First-principles data

We ran BLYP on a neutral Au vacancy in Ba2PtAuAs2 (P-6m2) (24-atom cell, from the pure elements) (remark: doubtful: it includes the strain energy of another functional's geometry) and found that its defect formation energy is 0.5 eV.
We ran PBE+D3(BJ) on a neutral bromine-on-carbon antisite defect (Br_C) in monoclinic YCBr (C2/m, monoclinic) (vs. pure elements, 24 atoms/cell) and found that its defect formation energy is 2.6 eV.
When a neutral vacancy on the gallium sublattice (V_Ga) (next to 2 As and 2 P) in tetragonal Ga₃As₂P (I4̄m2, tetragonal) (vs. pure elements, 30 atoms/cell) is calculated with PBE, the defect formation energy is 3.6 eV.
When a neutral Ta vacancy in TaWC2 (Pmm2) (32-atom cell, from the pure elements) is calculated with LDA (remark: doubtful: it includes the strain energy of another functional's geometry), the defect formation energy is 5.8 eV.